Simulation summary

Formula; Symmetry; System; Theory; ¹⁴N principal hyperfine coupling constant (smallest in magnitude) [MHz]; Nitrogen-14 hyperfine interaction tensor eigenvalue with the middle absolute value [MHz]; Largest-magnitude principal component of the nitrogen-14 hyperfine interaction [MHz]; Core-polarization contribution to the ¹⁴N isotropic hyperfine coupling constant [MHz]
wurtzite AlN; P63mc; Si on Al's site next to a vacancy of N, charge -1, spin 1/2, about Cs symmetry, nucleus: N with 1 Si at 1.87 Å and 3 Al at 1.90 to 1.93 Å, 4.13 Å from the atom with the most spin, mean of 2 alike; hybrid DFT (HSE06); 7.94; 7.99; 10.3; -0.56
β-Si3N4; P63/m; Mg on Si's site next to Ti on Si's site, charge -1, spin 1/2, about C1 symmetry, nucleus: N with 2 Si at 1.74 Å and 1 Mg at 2.02 Å, with the most spin; hybrid DFT (HSE06); -12.3; -12.4; 95.6; -35.4